* Si(111) surface with all other sites capped by H, band of the rock of SiH3 bonded to Si (2 modes per cell) at the reacting site after the step SiH4(g) → SiH3* + H* (at two neighbouring top atoms (bare Si and bare Si)), 1.2 nm² cell: r2SCAN+rVV10 (remark: the product may have lower forms) harmonic wavenumber (intensity-weighted mean) 519 cm-1, harmonic wavenumber with D in place of H 422 cm-1
* amorphous HfO₂ surface with an OH density of 6.7 nm⁻², reaction O-H* + Hf(MeCp)2Me(OMe) → O-Hf(MeCp)2Me* + MeOH (Hf(MeCp)2Me(OMe) = methoxo(methyl)bis(methylcyclopentadienyl)hafnium) at a full inhibitor layer of (dimethylamino)trimethylsilane (bound by SiMe3(NMe2) + H* → SiC3H9* + C2H7N; 2.5 per nm²), 1.19 nm² cell, gas at 10 Pa: transition-state theory on optB88-vdW//r2SCAN+rVV10 (remark: not checked against measurements; a surface atom is drawn up, over an unknown barrier; an unconfirmed saddle; one patch of a glass that a learned potential made; with estimated vibrations) Arrhenius activation energy of the reaction from the adsorbed state (250 °C) 2.23 eV, log10 of the rate constant of the reaction from the adsorbed state in s⁻¹ (250 °C) -10.6, log10 of the reverse rate constant in s⁻¹ (250 °C) 9.8, log10 of the reaction probability per collision (250 °C) -20.0
* F_i in a-In-Ga-O (In:Ga = 1:5), charge -1, as a fluoride ion, with F bonded to Ga at 1.93 Å, Ga at 1.99 Å: r²SCAN (remark: a learned potential made the glass) highest harmonic wavenumber of the defect's atoms, with the host held 406 cm-1, Bader charge of that F -0.79 e
* MoO(NH)Cl₂* → MoO(NH)Cl* + Cl* on the Mo/N-terminated β-Mo₂N(001) surface: optB88-vdW//rev-vdW-DF2 (remark: this method puts whole depositions too far uphill) reaction energy (each species adsorbed separately) 0.31 eV
* ZnGaInO₄ in P2/m, Ir-on-Ga substitution, Ga and Zn ordered in rows, charge +3, spin 1/2, about Cs symmetry: HSE06 net spin on all the Ga atoms 0.00 electrons, net spin on all the In atoms 0.00 electrons, net spin on all the Ir atoms 0.51 electrons, net spin on all the O atoms 0.49 electrons, net spin on all the Zn atoms 0.01 electrons
* bare α-MoO3(010), recoil ejection of O from the surface, kick along the outward normal to the O atom, which has 1 O-Mo bond to the surface and is outermost, 1.29 nm² cell at 0 K: r2SCAN molecular dynamics (remark: not checked against measurements) outward kinetic energy left to the O once it has escaped (estimated after a recoil of 7.439 eV) 0.25 eV, outward kinetic energy left to the O once it has escaped (estimated after a recoil of 9.837 eV) 2.76 eV
* aqueous half-reaction [Cu(C2H3O2)2(H2O)3] + e⁻ ⇌ [Cu(C2H3O2)2]⁻ + 3 H2O, ligand, in any protonation state: acetate: ωB97M-V/SMD//B3LYP-D4 with 12 explicit outer waters (remark: the method's mean absolute error on like measurements is 0.19 V) standard reduction potential vs SHE 0.08 V
* interstitial O₂ in a-InGaZnO with In:Ga:Zn = 3:2:1, at a site beside a void where it rests at charge 0 as a triplet O2 molecule, with O bonded to Zn at 2.36 Å, and O bonded to no metal: r²SCAN (remark: a learned potential made the glass; not checked against measurements, and a related check on crystals missed; one site in one model) effective correlation energy U -0.04 eV
* amorphous SiO₂ surface with an OH density of 4.1 nm⁻², reaction O-H* + Hf(NMe2)4 → O-Hf(NMe2)3* + HNMe2 (Hf(NMe2)4 = tetrakis(dimethylamido)hafnium) at a full inhibitor layer of butanoic acid (bound by nPrCOOH + OH* → C4H7O2* + H2O; 3.4 per nm²), 1.45 nm² cell, gas at 10 Pa: transition-state theory on ωB97M-V//r2SCAN+rVV10 (remark: not checked against measurements; an unconfirmed saddle; one patch of a glass that a learned potential made; the slab has a lower form; with estimated vibrations) Arrhenius activation energy of the reaction from the adsorbed state (250 °C) 1.12 eV, log10 of the rate constant of the reaction from the adsorbed state in s⁻¹ (250 °C) -0.7, log10 of the reverse rate constant in s⁻¹ (250 °C) 0.6, log10 of the reaction probability per collision (250 °C) -11.5
* Hf₀.₅Zr₀.₅O₂ (Pca2₁) doped with Ce at 6.25% of the cation sublattice, (111) film at +1% biaxial strain, one quasi-random Hf15Zr15Ce2O64 cell, uniform polarization reversal with oxygen crossing the cation planes, through Pbcm: r²SCAN (remark: the same calculation in r2SCAN+rVV10 missed its lab check; real films switch at far lower fields) intrinsic coercive field from the path's steepest slope (forward) 16.1 MV/cm, intrinsic coercive field from the path's steepest slope (backward) 16.4 MV/cm
* InP (001) 2x2 with H surface termination, reaction InCH3(g) → InCH3* (adsorption of a growth species), one H on each dimer, 1.39 nm² cell: r2SCAN+rVV10 (remark: its k-points omit Γ, so the gap may be too wide) highest occupied level of the slab (before adsorption, relative to vacuum) -5.05 eV, lowest unoccupied level of the slab (before adsorption, relative to vacuum) -3.59 eV, highest occupied level of the slab (with the molecule adsorbed, relative to vacuum) -4.88 eV, lowest unoccupied level of the slab (with the molecule adsorbed, relative to vacuum) -3.58 eV
* Mo₃Si in Pm3̄n, vacant Mo site: RPBE + dilute-defect thermodynamics (remark: not checked against measurements) effective formation energy at low temperature (stoichiometric crystal) 1.92 eV
* α-Al₂O₃(0001) (hydroxylated, bridging OH: 15.3 nm⁻²), band of the Mo-F stretch of F bonded to Mo (mixed with the bend of OH bonded to two Al; the lower in wavenumber of 2 such; one mode per cell) at the reacting site before the step O-H* + O-MoF5* → (O)2MoF4* + HF (earlier: MoF6 binds at O-H and loses F as HF), 1.4 nm² cell: PBEsol (remark: not checked against measurements; less sure, as it couples to atoms that were held; rough, from few k-points) infrared intensity (per cell, summed over both in-plane directions) 58 km/mol
* bare tungsten(110), reaction HfCp(NMe2)3 → C11H22HfN3* + H* (by C-H scission; HfCp(NMe2)3 = (cyclopentadienyl)tris(dimethylamido)hafnium) at a full inhibitor layer of C6H6 (bound by C6H6 → C6H5* + ½ H2; 2.7 per nm²), less one molecule per cell,, 1.48 nm² cell, gas at 10 Pa: transition-state theory on r2SCAN+rVV10 (remark: not checked against measurements; assumes that the H is carried off; with estimated vibrations) log10 of the net rate per site in s⁻¹, ignoring competing reactions (150 °C) -4.0, log10 of the net rate per site in s⁻¹, ignoring competing reactions (250 °C) -0.7, log10 of the net rate per site in s⁻¹, ignoring competing reactions (350 °C) 0.0
* ligand-exchange pathway from RhF₆ + Al(CH₃)₂Cl to RhClF₅ + Al(CH₃)₂F in the gas phase: ωB97X-D3(BJ) reaction entropy at 298 K and 1 bar 30.9 J/(mol K), zero-point contribution to the reaction enthalpy -3.7 kJ/mol
* gas-phase dissociative ionization e⁻ + Me2NNH2 → CH3N(CH2)NH2 + H⁺ + 2 e⁻, parent molecule: 1,1-dimethylhydrazine: B2GP-PLYP-D3(BJ)//ωB97X-D3(BJ) (remark: this method's mean absolute error is over its lab check's limit) thermochemical threshold energy at 0 K 17.42 eV
* gas-phase reaction SiH2(NHtBu)2 → Si(NHtBu)2 + H2: r2SCAN-D4//PBE0-D3(BJ) (remark: the same calculation in ωB97M-V missed its lab check) activation enthalpy at 298 K (one step) 275.4 kJ/mol
* 4H-SiC in P63mc, vacancy of Si, in its lowest form at each charge: DD-r2SCAN (remark: the spin is unsure; not checked against measurements) relaxation volume (charge 0) 3.6 Å³, slope of the formation energy with tensile biaxial strain in the (001) plane (charge 0) -96 meV/%, slope of the formation energy with tensile strain under uniaxial stress along [100] (charge 0, minimum over orientations) -53 meV/%, slope of the formation energy with tensile strain under uniaxial stress along [100] (charge 0, maximum over orientations) -31 meV/%
* a Si dangling bond (backed by three O) near the interface of SiO2 on Si(001) under 1.5% biaxial tension, 3.6 Å into the amorphous SiO2 from interface 2: HISS (remark: one site in one model; the same calculation in HSE06 missed its lab check) transition level above valence band of Si (+1/0) 0.17 eV
* the gas-phase dissociative electron attachment e⁻ + NbF4(NHMe) → NbF3(NHMe)⁻ + F: ωB97M-V//ωB97X-D3(BJ) (remark: not checked against measurements) thermochemical threshold energy at 0 K 4.30 eV
* Ge(100)-(2×1) surface made up of H–Ge–Ge–OH dimers with all OH groups on one side of the row, band of the antisymmetric C-H stretch of CH3 bonded to Si (6 modes per cell) at the reacting site after the step O-H* + SiMe3(NMe2) → O-SiMe3* + HNMe2, 1.3 nm² cell: r2SCAN+rVV10 (remark: the product may have lower forms) mean length of the stretching bonds 1.094 Å, Cartesian force constant between the bond's two atoms (along the bond) 30.0 eV/Å²
* bare Pnma-NiSi(010) (shortest cell edge along b), C atom (bonded to 3 H and Si; one of 3 alike) of intact adsorbed SiHMe3, coverage 0.89 per nm²: r2SCAN+rVV10 (remark: the thin slab distorts; the surface is metastable, as it has a lower form) bond length C-H 1.09 Å, bond length C-Si 1.86 Å, height above the adsorbate-free surface's top heavy atom 3.9 Å
* wurtzite ZnO, Ru-on-Zn substitution, charge +2, atom: Zn with 3 O at 1.90 to 1.91 Å, 5.3 Å from the defect: r²SCAN Bader charge of Zn (ground state) 1.23 e, change in the Bader charge of Zn (from the perfect crystal) -0.04 e
* AlH₃ on Co(0001): detailed balance with unit sticking on optB88-vdW//rev-vdW-DF2 (remark: the same calculation in rev-vdW-DF2 missed its lab check on binding energies; some starts fell apart, so it may be short-lived) log10 of the desorption rate constant in s⁻¹ (200 °C) -7.2, log10 of the desorption rate constant in s⁻¹ (300 °C) -3.1, log10 of the desorption rate constant in s⁻¹ (400 °C) -0.3